Computed values

LaOF(001) (P4/nmm) with a BaNb₄O₆(001) (P4/mmm) overlayer | r2SCAN+rVV10 (remark: this method failed a lab check: work of separation) | ideal work of separation 1.58 J/m^2
CaTa₄O₁₁(101̄2) (P6₃22) with a Ti₃SiC₂(0001) (P6₃/mmc) overlayer | r2SCAN+rVV10 | shortest interatomic distance across the interface 1.92 Å
P42/mnm TiO2(100) on Fm-3m CrN(100) | r2SCAN+rVV10 with HSE06 band edges | band offset VBM(film) − VBM(substrate) -1.97 eV | band offset CBM(film) − CBM(substrate) -0.212 eV
R-3m Sr2NI(0001) on Fm-3m LiF(100) | r2SCAN+rVV10 with HSE06 band edges | band offset VBM(film) − VBM(substrate) 3.12 eV | band offset CBM(film) − CBM(substrate) -5.93 eV
Sr₃V₂O₈(0001) (R3̄m) with a NbGe₂(0001) (P6₂22) overlayer | r2SCAN+rVV10 (remark: this method failed a lab check: work of separation) | ideal work of separation 0.844 J/m^2
P63/mmc TaS2(0001) on P-3m1 HfSe2(0001) | r2SCAN+rVV10 with HSE06 band edges (remark: this method failed a lab check: a barrier's change between two metals on one substrate) | Schottky barrier Φn 0.976 eV | Schottky barrier Φp 0.0227 eV
CuInS₂(101) (I4̄2d) with a MgPSe₃(0001) (R3̄) overlayer | r2SCAN+rVV10 | ideal work of separation 0.192 J/m^2 | shortest interatomic distance across the interface 3.36 Å | interfacial dipole -0.0922 eV
CaF₂(110) (Fm3̄m) with a Ca₂Ta₂O₇(110) (Fd3̄m) overlayer | r2SCAN+rVV10 | ideal work of separation 1.02 J/m^2 | shortest interatomic distance across the interface 2.06 Å | interfacial dipole 1.33 eV
InGaSb₂(100) (P4̄m2) [zincblende (110)] with a CaAg(001) (Cmcm) overlayer | r2SCAN+rVV10 | shortest interatomic distance across the interface 2.76 Å | interfacial dipole -1.13 eV
interface of Al₀.₉₃₇₅Ga₀.₀₆₂₅As₀.₈₇₅P₀.₁₂₅ with In₀.₂₅Al₀.₇₅As₀.₇₅P₀.₂₅, coherently strained to (001)-oriented GaAs | HSE06 + spin-orbit coupling | band offset CBM(second layer) − CBM(first layer) 0.0767 eV | band offset VBM(first layer) − VBM(second layer) -0.134 eV | calculated bandgap of the first layer 1.96 eV | calculated bandgap of the second layer 1.91 eV
MgAl₂O₄(111) (Fd3̄m) with an Os(0001) (P6₃/mmc) overlayer, lattice match 2 | r2SCAN+rVV10 | shortest interatomic distance across the interface 2.21 Å | interfacial dipole 4.71 eV
Te₂SO₇(110) (Pmn2₁) covered by Pt(111) (Fm3̄m) | r2SCAN+rVV10 with HSE06 band edges (remark: this method failed a lab check: a barrier's change between two metals on one substrate) | Schottky barrier Φn 2.71 eV | Schottky barrier Φp 2.11 eV